Calculated properties

compound, system, theory, remark, "Zr 3d5/2 BE (vs. E_vac of the adsorbate-free surface, one-point calibration to experiment) [eV]"
bare m-ZrO2(-111) surface, "surface Zr atom (bonded to 6 O, and to O of the adsorbate; 1.3 Å below the adsorbate-free surface's top heavy atom) beside intact adsorbed CO2, surface coverage 0.75 nm⁻²", PBEsol ΔSCF on r²SCAN+rVV10 geometries, "its lab check passed, but had no case like this; its calibration, in a metal, may not carry over; less sure for a transition metal in a compound", 186.49